Computed values

A-type yttrium oxide in P-3m1, +5.4% [0001]/[11-20] shear strain
functional: GGA-PBEsol
static ε_r: 19.6
experimental value: unstrained Y2O3 (Ia-3): static permittivity 15 (approximate value)